DFT results

Within BEEF-vdW on rev-vdW-DF2 geometries, an ordered monolayer of the amine C6H7N (R-NH2 → RNH2*, R = phenyl) on clean alpha-Al2O3 (1-102) (packing density 4.11 molecules/nm², 2 per supercell) (remark: this kind of calculation missed its lab check; such changes were mostly too negative) is found to have a change in work function on coating (the step in the vacuum level, with no band bending) of -1.75 eV.
Within BEEF-vdW on rev-vdW-DF2 geometries, an ordered monolayer of the phosphonic acid C11H25O4P (R-PO(OH)2 → RPO3H* + H*, R = 11-hydroxyundecyl, H* on a surface anion) on unpassivated (110) face of rutile-structured SnO2 (packing density 4.66 molecules/nm², 2 per supercell) (remark: this kind of calculation missed its lab check; sensitive to the slab's thickness; such changes were mostly too negative; not every molecule is bonded to the surface; a proton has passed between the heads, so the equation gives their average form) is found to have a change in work function on coating (the step in the vacuum level, with no band bending) of -0.94 eV.
Within BEEF-vdW on rev-vdW-DF2 geometries, an ordered monolayer of the alcohol C12H26O (R-OH → RO* + ½ H2, R = dodecyl) on pristine (0001) facet of Co (packing density 3.81 molecules/nm², 1 per supercell) (remark: this kind of calculation missed its lab check; such changes were mostly too negative) is found to have a change in work function on coating of -1.69 eV.
Within r²SCAN+rVV10 on rev-vdW-DF2 geometries, an ordered monolayer of the carboxylic acid C5H10O2 (R-COOH → RCOO* + H*, R = butyl, H* on a surface anion) on bare tetragonal SrTiO3(001), SrO-ended (packing density 3.3 molecules/nm², 1 per supercell) (remark: this kind of calculation missed its lab check; such changes were mostly too negative) is found to have a change in work function on coating (the step in the vacuum level, with no band bending) of 1.66 eV.
Within BEEF-vdW on rev-vdW-DF2 geometries, an ordered monolayer of the thiol C11H24S (R-SH → RS* + H*, R = undecyl, H* on a surface anion) on unpassivated (110) face of rutile-structured TiO2 (packing density 3.49 molecules/nm², 2 per supercell) (remark: this kind of calculation missed its lab check; sensitive to the slab's thickness; such changes were mostly too negative; protons moved, so the layer isn't quite the equation's product) is found to have a change in work function on coating (the step in the vacuum level, with no band bending) of -1.17 eV.
An ordered monolayer of the thiol C8H18S (R-SH → RS* + ½ H2, R = octyl) on pristine NiAl(110) (packing density 3.46 molecules/nm², 2 per supercell) was studied in optB88-vdW on rev-vdW-DF2 geometries (remark: this kind of calculation missed its lab check; such changes were mostly too negative; noisy by about 0.05 eV), where its change in work function on coating equals -1.06 eV.
An ordered monolayer of the thiol C7H8S (R-SH → RS* + ½ H2, R = benzyl) on pristine (100) facet of Cu (packing density 3.94 molecules/nm², 2 per supercell) was studied in BEEF-vdW on rev-vdW-DF2 geometries (remark: this kind of calculation missed its lab check; without the metal adatoms that real thiolates bind; such changes were mostly too negative), where its change in work function on coating equals -1.26 eV.
Within BEEF-vdW on rev-vdW-DF2 geometries, an ordered monolayer of the thiol C4H10S (R-SH → RS* + ½ H2, R = butyl) on pristine ZrN(100) (packing density 3.82 molecules/nm², 2 per supercell) (remark: this kind of calculation missed its lab check; such changes were mostly too negative) is found to have a change in work function on coating of 0.87 eV.
Within r²SCAN+rVV10 on rev-vdW-DF2 geometries, an ordered monolayer of the phosphonic acid C11H26NO3P (R-PO(OH)2 → RPO3H* + H*, R = 11-aminoundecyl, H* on a surface anion) on bare monoclinic HfO2(001) (3.79 molecules per nm², 1 per cell) (remark: this kind of calculation missed its lab check; such changes were mostly too negative; the surface may rebuild to a lower form) is found to have a change in work function on coating (the step in the vacuum level, with no band bending) of -2.47 eV.
An ordered monolayer of the phosphonic acid C10H6F17O3P (R-PO(OH)2 → RPO3* + H2, R = 1H,1H,2H,2H-perfluorodecyl) on pristine (111) facet of Al (packing density 2.42 molecules/nm², 1 per supercell) was studied in rev-vdW-DF2 (remark: this kind of calculation missed its lab check; such changes were mostly too negative; a thicker slab binds a little more weakly), where its change in work function on coating equals 0.48 eV.
An ordered monolayer of the carboxylic acid C12H25NO2 (R-COOH → RCOO* + ½ H2, R = 11-aminoundecyl) on pristine (111) facet of Rh (packing density 5.36 molecules/nm², 1 per supercell) was studied in r²SCAN+rVV10 on rev-vdW-DF2 geometries (remark: this kind of calculation missed its lab check; such changes were mostly too negative), where its change in work function on coating equals -2.11 eV.
Within optB88-vdW on rev-vdW-DF2 geometries, an ordered monolayer of the phosphonic acid C18H39O3P (R-PO(OH)2 → RPO3H* + ½ H2, R = octadecyl) on bare Pd(111) (3.81 molecules per nm², 1 per cell) (remark: this kind of calculation missed its lab check; r2SCAN+rVV10's magnetism here may be an artefact; such changes were mostly too negative; noisy by about 0.05 eV) is found to have a change in work function on coating of -1.17 eV.
An ordered monolayer of the carboxylic acid C8H8O2 (R-COOH → RCOO* + ½ H2, R = benzyl) on pristine TiN(100) (packing density 3.2 molecules/nm², 2 per supercell) was studied in r²SCAN+rVV10 on rev-vdW-DF2 geometries (remark: this kind of calculation missed its lab check; such changes were mostly too negative), where its change in work function on coating equals 0.37 eV.
Within rev-vdW-DF2, an ordered monolayer of the alkene C14H28 (C-H* + R-CH=CH2 → C-CH2CH2R*, R = dodecyl) on diamond(111):H at full coverage (one H per topmost C atom) (packing density 4.56 molecules/nm², 1 per supercell) (remark: this kind of calculation missed its lab check; such changes were mostly too negative) is found to have a change in work function on coating (the step in the vacuum level, with no band bending) of -0.45 eV.
An ordered monolayer of the carboxylic acid C13H10O2 (R-COOH → RCOO* + ½ H2, R = biphenyl-4-yl) on pristine (111) facet of Ag (packing density 4.63 molecules/nm², 2 per supercell) was studied in BEEF-vdW on rev-vdW-DF2 geometries (remark: this kind of calculation missed its lab check; such changes were mostly too negative), where its change in work function on coating equals -0.65 eV.
Within optB88-vdW on rev-vdW-DF2 geometries, an ordered monolayer of the alkyne C8H6 (R-C≡CH → RCC* + ½ H2, R = phenyl) on pristine (110) facet of Ta (packing density 3.72 molecules/nm², 2 per supercell) (remark: this kind of calculation missed its lab check; such changes were mostly too negative; noisy by about 0.05 eV) is found to have a change in work function on coating of -0.79 eV.